Calculations on the band of the bend of CH bonded to two C and Ru (the 2nd highest in wavenumber of 5 such; one mode per cell) at the reacting site before the step O-Ru(C5H5)* + HCOOH → O-Ru(O2CH)* + CpH (earlier: RuCp2 binds at O-H and loses Cp as CpH) on α-cristobalite SiO2(101) with 4.9 single silanols per nm² (1.6 nm² cell) with DFT (PBEsol) (remark: not checked against measurements; rough, from few k-points) yield an IIR per cell (in-plane, x + y) of 0.1 km/mol.